α-cristobalite SiO2(101) with 4.9 single silanols per nm², C atom (in C12H14O3Y; bonded to 3 H and C; one of 2 alike) of the adsorbed product of the step O-Y(MeCp)2* + O3 → O-Y(MeCp)(MeCpO3)* (earlier: Y(MeCp)3 binds at O-H and loses MeCp as MeCpH), coverage 0.61 per nm² by HSE06 ΔSCF on r2SCAN+rVV10 geometries (remark: not checked against measurements; the product may have lower forms) => core-level C 1s binding-energy shift (relative to C bonded to 3 H and C in gaseous Y(MeCp)3) -0.44 eV